Computed values

K2MnI3Cl3 (space group Fmm2)
functional: PBEsol
DOS within ~0.4 eV of E_F: 0.186 states/eV per atom
spin polarisation of the electronic states near the Fermi level: 30.44 %
largest atomic spin magnetic moment: 3.057 Bohr magnetons